First-principles data

the aqueous [Ca(SO₄)(H₂O)₅] complex (distorted pentagonal bipyramidal, singlet, ligand bound by 2 sulfuryl O; ligand, in any protonation state: sulfate) was studied in ωB97M-V/SMD//B3LYP-D4 with no outer waters, where its Wiberg bond order from Ca to the ligand's sulfuryl O equals 0.06, its Ca–Ow Wiberg bond index (min) equals 0.06 and its highest Wiberg bond index (WBI) between Ca and a coordinated water molecule equals 0.07.